| Formula | Space group | Case | Theory | Remark | Result |
|---|---|---|---|---|---|
| Ga-Zn-O in the amorphous phase (Ga:Zn at. ratio 2:1) | - | O atom (bonded to 3 Ga; 3.88 Å from the defect) at interstitial H (charge +1; as a hydroxyl; nearest metals Ga at 2.5 Å, Zn at 2.6 Å, Ga at 3.2 Å, Zn at 3.3 Å and Ga at 3.3 Å) | HSE06 on r2SCAN geometries | such values missed their lab check; a learned potential made the glass; includes a lasting rearrangement of the glass | quadrupole coupling C_Q of ¹⁷O 6.03 MHz |
| vacant Si site near the interface of Al2O3 on 4H-SiC(0001) | - | in 4H-SiC, 5.9 Å from interface 1 on the Si face (0001) facing Al2O3, bonded to 4 C | HSE06 | one site in one model; this method missed its lab check | isotropic C-13 hyperfine coupling of the atom with the most spin (charge state -2) 60.6 MHz |
| a (001) superlattice of anatase TiO2 and GeO2 | - | 5 and 1 cation planes in turn, stress-free, space group I-4m2, the ideal anatase cell's axes a ≤ b | PBEsol | the same calculation in r2SCAN+rVV10 missed its lab check | soft-mode frequency along a 247 cm-1; soft-mode frequency along b 247 cm-1; soft-mode frequency along c 375 cm-1; soft-mode share of the ionic permittivity along a 0.55; soft-mode share of the ionic permittivity along b 0.55; soft-mode share of the ionic permittivity along c 0.49 |
| rearranged bare monoclinic ZrO2(001) after adsorption of 5.6 HF/nm² | - | A = 1.07 nm² per surface cell | HSE06//r2SCAN+rVV10 | a rebuilt layer, which a real surface needn't reach | highest occupied level of the slab's upper half (relative to vacuum) -8.27 eV; lowest unoccupied level of the slab's upper half (relative to vacuum) -2.48 eV |
| rearranged form of bare monoclinic HfO2(001), then modified (O replaced by 2 F: 2.8 per nm²) | - | recoil ejection of HfF3 from the surface, kick along the outward normal to the group HfF3 as a whole with ligands that it shared with its neighbours, which has 4 Hf-O and 3 F-Hf bonds to the surface and whose Hf lies 1.60 Å below the highest atom, 1.06 nm² cell at 0 K | r2SCAN | not checked against measurements | frozen-atom removal energy (to take neutral HfF3 far away with every atom frozen) 16.31 eV |
| 4H-carborundum | P63mc | aluminum-on-silicon substitution paired with an aluminum-on-silicon substitution, 4H polytype, q = -1, S = 1/2, Si(h)–Si(h) pair, ≈Cs point group | r2SCAN on HSE06 geometries | - | net spin on all the Al atoms 0.05 electrons; net spin on all the C atoms 0.94 electrons; net spin on all the Si atoms 0.01 electrons |
| clean AlN(10-10) surface | - | etch step *NH2 + *NH → *N + NH3(g) (NH3 forming from NH2 and a neighbouring NH; once the site has reacted with 3 HBr), 0.93 nm² slab model | RPBE//r2SCAN+rVV10 | not checked against measurements; the initial surface may have a lower form | reaction energy (to the separated products) 3.28 eV; reaction energy (to the adsorbed products, before desorption) 2.61 eV |
| CH3CH2OH* → CH3CH2O* + H* on Ru(0001) precovered with 2.9 CH2CHCH2/nm² | - | lateral cell area: 1.02 nm² | r2SCAN+rVV10//rev-vdW-DF2 | the same calculation in rev-vdW-DF2 missed its lab check on clean surfaces' barriers; it binds differently on the clean surface | energy of the transition state less that on the clean surface, both relative to the gas 0.02 eV |